Computed values

Within r2SCAN+rVV10, the band of the Si-O stretch of OH bonded to Si (mixed with the motion of the slab's own bonds; 3 modes per cell) at the reacting site after the step O-H* + SiMe3(NMe2) → O-SiMe3* + HNMe2 on α-cristobalite SiO2(101) with 4.9 single silanols per nm² (1.6 nm² cell) (remark: the product may have lower forms) is found to have a mean length of the stretching bonds of 1.624 Å, a Cartesian force constant between the bond's two atoms (along the bond) of 27.5 eV/Å² and a share of the named motion in the band of 63 %.